DFT results

## N2H4(ad) → 2 NH2(ad) on Ir(211) (NH precoverage: 9.1 nm⁻²), surface cell area 1.09 nm²
harmonic transition-state theory on optB88-vdW//rev-vdW-DF2 results
remark: the same calculation in rev-vdW-DF2 missed its lab check on clean surfaces' barriers; the layer rearranges into a higher form than its reference, and a lower one may exist; the barrier may be too high, as the path starts above the reactants' lowest state; the saddle has no imaginary mode on a rigid slab; the barrier may be too low, as DFT didn't follow the whole path
log₁₀(k_−1/s⁻¹), reverse step, per site with θ = 1 for each reacting adsorbate, T = 300 °C: -2.9

## amorphous Ta2O5, reaction Ta-O + HCl → Ta-Cl + H-O of one molecule with one Ta-O bond, at one 1.9 Å bond picked as typical, with the attacked Ta bonded to 6 O, and the leaving O to 2 Ta at an angle of 141° to the bond, in the product
r2SCAN+rVV10 results
remark: a learned potential made the glass; other bonds change too; the molecule splits at another bond first; the attacked bond doesn't fully break
distance between the attacked Ta and the leaving O: 2.07 angstrom
internuclear distance r between the attacked tantalum and the chlorine of the attacking molecule: 2.39 angstrom
r(Cl_mol···H_transferred): 2.49 angstrom
internuclear distance r from the migrating H to the leaving-group O: 0.99 angstrom

## alpha-Al2O3 [R-3c], Ca on Al's site next to Ge on Al's site, in its lowest form at each charge
r²SCAN results
remark: not checked against measurements
relaxation volume for q = +1, EF at the VBM: 13.7 Å^3
relaxation volume for q = +1, EF at the CBM: 21.6 Å^3

## Ni(dmap)2 adsorbed on Ni/Si-terminated NiSi(111), dmap: 1-dimethylamino-2-propoxide
optB88-vdW//rev-vdW-DF2 results
remark: the same calculation in rev-vdW-DF2 missed its lab check; some starts fell apart, so it may be short-lived
adsorption energy ΔE_ads (exothermic negative): -4.87 eV
formation energy with Ni(s), CH4(g), H2O(g), NH3(g) and H2(g) as reference species: 4.69 eV

## adsorbate-free Al(111), band of the antisymmetric deformation of CH3 bonded to N (4 modes per cell) at the reacting site before the step SiMe3* → SiMe2* + Me* (earlier: SiMe3(NMe2) dissociates at its bond to NMe2), cell area 1.1 nm²
GGA-PBEsol results
remark: such values missed their lab check in r2SCAN+rVV10
mean harmonic wavenumber weighted by IR intensity: 1407 cm⁻¹

## transition state of the gas-phase reaction Mo(N(CH3)2)4 + C6H5OH → Mo(OC6H5)(N(CH3)2)3 + HN(CH3)2, singlet path; second reactant: a molecular model of a phenolic hydroxyl; surface modeled: an oxidised carbon mask, or a resist
ωB97X-D3(BJ) results
breaking Mo–N bond length: 2.08 angstrom
Mo-N Mayer bond order (breaking bond): 0.70
breaking H–O bond length: 1.17 angstrom
H-O Mayer bond order (breaking bond): 0.55
Mo···O separation in the nascent bond: 2.52 angstrom
Mayer bond order (MBO) of the Mo–O bond being formed: 0.25

## amorphous In-Ga oxide (In:Ga = 1:5), O atom (bonded to 3 Ga; 2.71 Å from the defect) at interstitial H (charge -1; as H on metal; nearest metals Ga at 1.6 Å, In at 2.1 Å, Ga at 3.0 Å, Ga at 3.0 Å and Ga at 3.3 Å)
LAK on r2SCAN geometries results
remark: such values missed their lab check; a learned potential made the glass; usually not the lowest form at this charge
NQCC C_Q for ¹⁷O: 5.40 MHz

## atomic O adsorbed on Ru(0001) precovered with 1.3 cod per nm², 1.59 nm² cell, cod: 1,5-cyclooctadiene
r2SCAN+rVV10//rev-vdW-DF2 results
remark: the same calculation in rev-vdW-DF2 missed its lab check on clean surfaces
formation energy (reference species: H2O(g), H2(g)): -0.66 eV

## amorphous InGaZnO4 (quenching rate = 3 K/ps) with one O atom replaced by F, original O coordination: 2 Zn at 2.02 and 2.10 Å, 2 In at 2.07 and 2.12 Å, electron chemical potential at the CBM, referred to half a molecule each of F2 and O2
HSE06 results
remark: a learned potential made the glass; not checked against measurements; one site in one model; includes a lasting rearrangement of the glass
energy required to form the defect in charge state +1: -1.12 eV

## 4-layer GaS slab in the AbbA/BccB/CbbC/BccB stacking order, site letters run upward through the stack, cations lowercase and anions uppercase
rev-vdW-DF2 results
remark: not checked against measurements
separation of the closest atomic planes of layers 1 and 2 (numbered bottom to top): 3.124 angstrom
separation of the closest atomic planes of layers 2 and 3 (numbered bottom to top): 3.156 angstrom
separation of the closest atomic planes of layers 3 and 4 (numbered bottom to top): 3.162 angstrom

## the gas-phase protolysis Ni(CH2CHCH2)2 + HBr → Ni(CH2CHCH2)Br + CH3CHCH2
ωB97X-D3(BJ) results
bond length r(Ni–C) (reactant 1, reacting bond): 1.97 angstrom
Ni–C Mayer bond order in the first reactant (reacting bond): 1.75
Hirshfeld stockholder charge of the first reactant's nickel atom: 0.10 e
d(H–Br) of the reacting bond in the second reactant: 1.42 angstrom
Mayer bond order in reactant 2 of the H–Br bond involved in the reaction: 0.99

## amorphous ternary oxide containing gallium and zinc in a mole ratio of 1 to 5, Zn atom (bonded to 3 O; to 4 O without the defect; 1.65 Å from the defect) at an O vacancy holding one H (charge -1; as H on metal; the missing O was bonded to 4 Zn; nearest metals Zn at 1.6 Å, Zn at 1.7 Å, Zn at 1.7 Å, Zn at 2.2 Å and Zn at 3.5 Å)
r²SCAN results
remark: such values missed their lab check; a learned potential made the glass; metals trap two of the electrons, and in HSE06 such forms are almost never as stable as charge +1
⁶⁷Zn NMR quadrupolar coupling parameter C_Q: -12.0 MHz
asymmetry ηQ of the quadrupole coupling tensor: 0.52

## amorphous In2O3, hydroxyl's O at interstitial H (charge -1; with two electrons trapped on metals)
r2SCAN ΔSCF results
remark: a learned potential made the glass; most sites may ionize in a larger cell; some sites aren't minima in HSE06; most sites include a lasting rearrangement of the glass; most sites are probably less stable than at charge +1
1σ spread of the O 1s core-level binding-energy shift over 35 sites: 0.37 eV

## second intermediate species formed as HF splits the silicon–germanium bond of Si(GeH3)(OH)2-GeH3 (a cluster mimicking SiGe) in aqueous solution, 2 further explicit waters, etchant at 1 mol/L, associative path; at this point: with the bond broken and a new group on the center
B3LYP-D4/C-PCM results
r(Si–Ge_leaving): 4.236 angstrom
new Si–F bond length: 1.624 angstrom
angle between the newly formed bond and the leaving-group bond: 87 °

## a-InGaZnO (In:Ga:Zn = 4:1:1), O atom (bonded to 2 In, 1 Ga and 1 Zn; 2.99 Å from the defect) at an O vacancy holding one H (charge -1; as H on metal; the missing O was bonded to 1 In and 2 Ga; nearest metals Ga at 1.6 Å, In at 1.7 Å, Ga at 2.1 Å, In at 3.5 Å and In at 3.6 Å)
HSE06 on r2SCAN geometries results
remark: such values missed their lab check; a learned potential made the glass; it may ionize in a larger cell; metals trap two of the electrons, and in HSE06 such forms are almost never as stable as charge +1
NQCC C_Q for ¹⁷O: 2.77 MHz

## Si0.5Ge0.5(100)-(2×1):Cl with one Cl per dimer atom, O atom (bonded to O, and to Si of the surface; O-O 1.51 Å, O-surface Si 1.66 Å) of intact adsorbed O2, coverage 0.82 × 10¹⁴ cm⁻²
r2SCAN ΔSCF on r2SCAN+rVV10 geometries results
remark: not checked against measurements; one random arrangement of the alloy; at best metastable, as a reacted form is lower; a bond of the surface opens
initial-state contribution to the O 1s core-level shift relative to O bonded to 2 H in gas-phase H2O: 2.98 eV

## ordered Hf0.5Zr0.5O2 [Pc, no. 7], Rh_Hf, total spin moment of 0 μB in the -3 charge state and 1 μB in the -4 charge state, with a metastable structure in the -3 charge state
r²SCAN results
remark: it has rearranged away from the named sites; one charge is never the lowest (negative U); such energies were too low in their lab check
E_opt (vertical), electron photoionization to the conduction band from charge -4: 2.04 eV

## amorphous ternary oxide containing indium and gallium in a mole ratio of 1 to 2, Ga atom (bonded to 5 O; 3.50 Å from the defect) at an O vacancy (charge +2; the missing O was bonded to 1 In and 2 Ga; nearest metals Ga at 2.1 Å, Ga at 2.2 Å, In at 2.9 Å, In at 3.3 Å and Ga at 3.4 Å)
LAK on r2SCAN geometries results
remark: such values missed their lab check; a learned potential made the glass
⁷¹Ga C_Q: 3.0 MHz

## OH-covered SiO2 (0001) surface (α-quartz model) with 9.7 silanediol-type hydroxyls per nm², counted as OH, etch step (*O)2SiF(OH) + HF(g) + NH3(g) → (*O)SiF2(OH) + *OH + NH3(g) (HF breaking the Si-O back bond, with NH3 as the proton's relay), 1.44 nm² surface cell
transition-state theory on RPBE//r2SCAN+rVV10 results
remark: r2SCAN+rVV10 missed its lab check on barriers; this method's largest rise lies between other states
log10(k/s⁻¹) from the adsorbed state at 25 °C: -13.2
log10(k/s⁻¹) from the adsorbed state at 250 °C: -2.1
log10(k/s⁻¹) from the adsorbed state at 600 °C: 3.8

## wurtzite AlN(0001) thin-film capacitor with its top and bottom Pt(111) electrodes shorted together, 8 cation planes thick, fcc Pt strained to fit the film, abrupt single-domain model, with 1/3 N removed for each outermost cation at its top interface, at the top electrode
RPBE on r2SCAN+rVV10 geometries results
remark: the same calculation in r2SCAN+rVV10 missed its lab check; an electrode reconstructed; includes any change in the interface's bonding
ΔΦB for electrons (P away from electrode − P toward electrode): 1.35 eV

## vitreous Sc2O3, reaction Sc-O + HF → Sc-F + H-O of one molecule with one Sc-O bond, site: 2.03 Å Sc–O bond (typical), attacked Sc CN 6 (O), leaving O with 4 Sc neighbours at 92°, 98° and 119° to the bond, end point of the reaction
r2SCAN+rVV10 results
remark: a learned potential made the glass; other bonds change too; the molecule falls apart with no barrier; the attacked bond doesn't fully break
distance between the attacked Sc and the leaving O: 2.11 angstrom
internuclear distance r between the attacked scandium and the fluorine of the attacking molecule: 2.41 angstrom
r(F_mol···H_transferred): 2.56 angstrom
internuclear distance r from the migrating H to the leaving-group O: 1.05 angstrom

## one Se atom on free-standing graphene with a single C vacancy whose 3 rim atoms are replaced by N, at the transition state for permeation
r2SCAN+rVV10 results
remark: bonds of the sheet break open
E_def(sheet): 5.79 eV
total spin magnetic moment: 1 Bohr magnetons

## Si(100)-2×1 with the dangling bond of every dimer atom saturated by one Br, etch step (*Si)2SiBr2 + H2O(g) → (*Si)SiBr2(OH) + *SiH (H2O breaking the Si-Si back bond; once the site has reacted with 1 Br2), 1.18 nm² surface cell
rev-vdW-DF2//r2SCAN+rVV10 results
remark: not checked against measurements; includes the strain of a crowded layer; one ligand starts as a bridge to another atom
reactant adsorption energy (negative if bound): -0.20 eV
reaction energy from separated reactants to product at the most favorable site found: -1.34 eV

## a-InGaZnO (In:Ga:Zn = 1:2:1), metal with a share of the trapped electrons at interstitial H (charge -1; with two electrons trapped on metals)
LAK on r2SCAN geometries results
remark: such values missed their lab check; a learned potential made the glass; some sites may ionize in a larger cell; some sites include a lasting rearrangement of the glass; most sites are probably less stable than at charge +1
⁶⁷Zn QCC magnitude (C_Q), avg. of 10 sites where the metal is Zn: 23.8 MHz
⁶⁷Zn NMR quadrupolar coupling magnitude abs(C_Q), lowest of 10 Zn sites: 14.2 MHz
largest absolute ⁶⁷Zn quadrupole coupling constant C_Q among 10 sites occupied by Zn: 36.0 MHz
⁶⁷Zn C_Q magnitude std. dev. (1σ, 10 Zn sites): 7.8 MHz